RPBE//r2SCAN+rVV10 gives the reaction Hf* + F* + Sn(acac)2(g) → Hf(acac)* + SnF(acac)(g) at a top Hf atom (originally bonded to 6 F) on amorphous form of HfOF2 (periodic surface cell, 1.39 nm² in area) (remark: not checked against measurements; one site of one small amorphous model) a reaction energy of the ligand's uptake of -0.48 eV. ωB97M-V//r2SCAN+rVV10 gives the reaction Hf(acac)3* + F* + Sn(acac)2(g) → Hf(acac)4* + SnF(acac)(g) at a top Hf atom (originally bonded to 6 F; already out on the surface, 6.3 Å from its lattice site) on m-HfO2(-111) fluorinated to 18.3 F per nm² (restructured surface, 1.31 nm² supercell) (remark: not checked against measurements; a state may be metastable; crowded by its periodic images; the surface has many rebuilt forms, and lower ones may exist; the surface is metastable, as it has a lower form) a reaction energy of the ligand's uptake of 0.33 eV. r2SCAN+rVV10 gives the reaction W* + CO(g) → W(CO)* at the added W atom (originally bonded to 4 W) on W(110) (one adatom) (periodic surface cell, 1.77 nm² in area) (remark: not checked against measurements; a state may be metastable) a reaction energy of the ligand's uptake of -2.40 eV. HSE06-D3(BJ)//r2SCAN+rVV10 predicts that the reaction ZrBr2* + F* + HBr(g) → ZrBr3* + HF(g) at a top Zr atom (originally bonded to 6 F) on amorphous ZrF4 (1.39 nm² cell) (remark: not checked against measurements; a state may be metastable; one site of one small amorphous model) has a reaction energy of the ligand's uptake of 0.66 eV. rev-vdW-DF2//r2SCAN+rVV10 gives the reaction Cu* + Cl* + HCOOH(g) → Cu(HCOO)* + HCl(g) at a top Cu atom (originally bonded to 3 Cl) on CuCl(110) slab (periodic surface cell, 1.60 nm² in area) (remark: not checked against measurements; the whole slab distorted, so it may not be the real surface) a reaction energy of the ligand's uptake of 0.72 eV. rev-vdW-DF2//r2SCAN+rVV10 predicts that the reaction Hf(OiPr)3* + F* + iPrOH(g) → Hf(OiPr)4* + HF(g) at a top Hf atom (originally bonded to 6 F) on HfF4(100) slab (periodic surface cell, 1.52 nm² in area) (remark: not checked against measurements; a state may be metastable) has a reaction energy of the ligand's uptake of 0.10 eV. HSE06-D3(BJ)//r2SCAN+rVV10 gives the reaction Ag* + pyridine(g) → Ag(py)* (py = pyridine) at a top Ag atom (originally bonded to 4 Cl) on AgCl(100) slab (periodic surface cell, 1.81 nm² in area) (remark: not checked against measurements; the whole slab distorted, so it may not be the real surface) a reaction energy of the ligand's uptake of -0.84 eV. HSE06-D3(BJ)//r2SCAN+rVV10 gives the reaction Ga* + THF(g) → Ga(THF)* at a top Ga atom (originally bonded to 5 F) on GaF3(01-12) surface at its five-coordinated site (periodic surface cell, 2.01 nm² in area) (remark: not checked against measurements) a reaction energy of the ligand's uptake of -1.73 eV.